According to DFT (r2SCAN), the dysprosium iridium boride DyIr2B2 in Fddd, #70 has a d_NN(Ir–B) of 2.07 angstrom and a d_NN(Dy–B) of 2.96 angstrom.
At the DFT (r2SCAN) level, the dysprosium yttrium nitride DyY3N4 in Pm-3m, #221 shows a d_NN(Dy–N) of 2.45 angstrom and a d_NN(Y–N) of 2.45 angstrom.
At the DFT (r2SCAN) level, the Ca-Ir-Ag compound Ca6IrAg5 in Cmmm, #65 shows a d_NN(Ca–Ir) of 2.99 angstrom and a d_NN(Ca–Ag) of 3.07 angstrom.
At the DFT (r2SCAN) level, the yttrium magnesium silicide YMgSi3 in Cmcm, #63 shows a nearest-neighbour Si–Si distance of 2.33 angstrom, a d_NN(Mg–Si) of 2.73 angstrom and a d_NN(Y–Si) of 3.00 angstrom.
At the DFT (r2SCAN) level, LiNb4O6 in Pmmm shows a d_NN(Li–O) of 1.99 angstrom and a d_NN(Nb–O) of 2.01 angstrom.
According to DFT (r2SCAN), the barium palladium tin arsenide BaPd2SnAs in I4/mmm, #139 has a d_NN(Pd–As) of 2.63 angstrom, a d_NN(Pd–Sn) of 2.73 angstrom and a d_NN(Ba–As) of 3.39 angstrom.
At the DFT (r2SCAN) level, Rh2ZnIn5 in P42/m shows a d_NN(Rh–Zn) of 2.59 angstrom and a d_NN(Rh–In) of 2.62 angstrom.
At the DFT (r2SCAN) level, TiNb14Pt in Cmmm shows a nearest-neighbour Nb–Nb distance of 2.77 angstrom, a d_NN(Ti–Nb) of 2.81 angstrom and a d_NN(Nb–Pt) of 2.82 angstrom.
According to DFT (r2SCAN), RbThTcN4 in P21/m has a d_NN(Tc–N) of 1.76 angstrom, a d_NN(Th–N) of 2.40 angstrom and a d_NN(Rb–N) of 3.00 angstrom.
According to DFT (r2SCAN), the Ni-Pt-Al compound Ni3Pt4Al2 in C2/m, #12 has a d_NN(Ni–Al) of 2.52 angstrom, a d_NN(Pt–Al) of 2.59 angstrom and a d_NN(Ni–Pt) of 2.60 angstrom.
According to DFT (r2SCAN), the strontium iron cobalt silicide SrFeCoSi2 in I-4m2, #119 has a d_NN(Co–Si) of 2.26 angstrom, a d_NN(Fe–Si) of 2.26 angstrom and a d_NN(Sr–Si) of 3.25 angstrom.
According to r2SCAN+rVV10, the thallium terbium dysprosium telluride Tl3Tb2DyTe6 in C2/m, #12 has a d_NN(Dy–Te) of 3.08 angstrom, a d_NN(Tb–Te) of 3.09 angstrom and a d_NN(Tl–Te) of 3.43 angstrom.
At the r2SCAN+rVV10 level, (CS2)(S12) in R-3m, #166 shows a d_NN(C–S) of 1.55 angstrom and a nearest-neighbour S–S distance of 2.06 angstrom.
According to DFT (r2SCAN), the lithium scandium protactinium sulfide LiScPaS4 in Imma, #74 has a d_NN(Li–S) of 2.51 angstrom, a d_NN(Sc–S) of 2.61 angstrom and a d_NN(Pa–S) of 2.72 angstrom.
According to DFT (r2SCAN), the Ni-Ir-Zn compound Ni4IrZn3 in Pmma, #51 has a d_NN(Ni–Zn) of 2.48 angstrom and a d_NN(Ni–Ir) of 2.54 angstrom.
At the DFT (r2SCAN) level, ordered Ba0.5Ca0.5ScF5 in I4/mmm, #139 shows a d_NN(Sc–F) of 2.03 angstrom, a d_NN(Ca–F) of 2.27 angstrom and a d_NN(Ba–F) of 2.66 angstrom.